When vanadium on the palladium site in orthorhombic Ca₂PdO₄ (Pbam) is calculated with r²SCAN with HSE06 band edges (remark: further charges may be stable), the unpaired-spin count for q = +1 is 0.00 and the unpaired-spin count for q = 0 is 1. When phosphorus on the silicon site (PSi) in tetragonal Ag₂ZnSiSe₄ (I4̄) is calculated with r²SCAN with HSE06 band edges, the unpaired-spin count for q = +1 is 0.00, the unpaired-spin count for q = 0 is 1 and the unpaired-spin count for q = -1 is 0.00. When cobalt on the aluminum site (CoAl) in orthorhombic BaAl₄O₇ (Pmn2₁) (Wyckoff position 4b at (0.25, 0.18, 0.47)) is calculated with r²SCAN with HSE06 band edges, the unpaired-spin count for q = +1 is 5, the unpaired-spin count for q = 0 is 4, the unpaired-spin count for q = -1 is 3 and the unpaired-spin count for q = -2 is 2. We ran r²SCAN with HSE06 band edges on interstitial titanium (Tiᵢ) in orthorhombic perovskite BTO (remark: further charges may be stable; By its imaginary polar vibration the perfect crystal would distort at 0 K, and these numbers are for the undistorted form) and found that its unpaired-spin count for q = +4 is 0.00, its unpaired-spin count for q = +3 is 1 and its unpaired-spin count for q = +2 is 0.00. When iridium on the zinc site (IrZn) in rhombohedral ZnInGaO₄ (indium gallium zinc oxide) (R3m) is calculated with r²SCAN with HSE06 band edges (remark: further charges may be stable), the unpaired-spin count for q = +3 is 0.00, the unpaired-spin count for q = +2 is 1 and the unpaired-spin count for q = +1 is 2. When nitrogen on the selenium site (NSe) in wurtzite-stannite copper zinc silicon selenide (Wyckoff site 2a, x = 0, y = 0.68, z = 0.35) is calculated with r²SCAN with HSE06 band edges (remark: further charges may be stable), the unpaired-spin count for q = 0 is 1 and the unpaired-spin count for q = -1 is 0.00. We ran r²SCAN with HSE06 band edges on interstitial titanium (Tiᵢ) in monoclinic MgTi₂O₂(PO₄)₂ (P2₁/c) (remark: further charges may be stable) and found that its unpaired-spin count for q = +4 is 0.00, its unpaired-spin count for q = +3 is 1 and its unpaired-spin count for q = +2 is 0.00. We ran r²SCAN with HSE06 band edges on F on O's site in KNaNdTaO5 (P4/nmm) (site 8j at 0.02 0.02 0.67) (remark: further charges may be stable) and found that its unpaired-spin count for q = +1 is 0.00 and its unpaired-spin count for q = 0 is 1.